{"compound": "K4BeP2", "space_group": "R-3m, rhombohedral", "method": "HSE", "calculated bandgap [eV]": 1.89}
{"compound": "Zr2O", "space_group": "Pnnm, orthorhombic", "method": "HSE", "calculated bandgap [eV]": 0.00}